Computed values

| Crystal | Space group | Method | Calculated band gap with spin-orbit coupling [eV] |
|---|---|---|---|
| Mo6ZnTe6 | C2, no. 5 | HSE06 hybrid DFT | 0.00 |
| Al2Pt2Ce | P4/nmm, no. 129 | r2SCAN meta-GGA | 0.00 |
| SnLa2CaO | P4/mmm, no. 123 | r2SCAN+rVV10 | 0.00 |
| Zn3Au6Cu | P21/m, no. 11 | r2SCAN meta-GGA | 0.00 |
| IrMoNb2 | P4/mmm, no. 123 | r2SCAN meta-GGA | 0.00 |
| NaFr2At | P4/mmm, no. 123 | r2SCAN+rVV10 | 0.00 |
| Pt3ZrLa2Ge4 | P-4m2, no. 115 | r2SCAN meta-GGA | 0.00 |
| Bi2AuSb2 | C2/m, no. 12 | r2SCAN+rVV10 | 0.00 |
| Al2Pt9Pd | P4/mmm, no. 123 | r2SCAN meta-GGA | 0.00 |
| InBiS2 | C2/c, no. 15 | HSE06 hybrid DFT | 0.00 |
| BiLa3Sb2 | Immm, no. 71 | HSE06 hybrid DFT | 0.00 |
| Os2Ac3O10 | C2/m, no. 12 | r2SCAN meta-GGA | 0.00 |